DFT results

Formula	Symmetry	Case	Theory	Remark	Result
2H-WSe2	P63/mmc	interstitial Ni	r2SCAN+rVV10	a lower state may be missing	unpaired electrons (charge +1) 1; unpaired electrons (charge 0) 0.0; local moment on the Ni atom (charge +1, in its PAW sphere) 0.43 μB
monoclinic WO3	No. 14	copper interstitial	r²SCAN	the spin is unsure; a lower state may be missing	unpaired electrons (charge +3) 0.0; unpaired electrons (charge +2) 1; unpaired electrons (charge +1) 0.0; local moment on the Cu atom (charge +2, in its PAW sphere) 0.62 μB
rutile MgF2	P42/mnm	Cl on F's site	r²SCAN	-	unpaired electrons (charge +2) 0.0; unpaired electrons (charge +1) 1; unpaired electrons (charge 0) 0.0; local moment on the Cl atom (charge +1, in its PAW sphere) 0.61 μB
argutite (GeO2)	-	substitutional boron impurity at the oxygen site	r²SCAN	-	unpaired electrons (charge +5) 0.0; unpaired electrons (charge +4) 1; unpaired electrons (charge +3) 0.0; unpaired electrons (charge +2) 1; unpaired electrons (charge +1) 0.0; unpaired electrons (charge -1) 0.0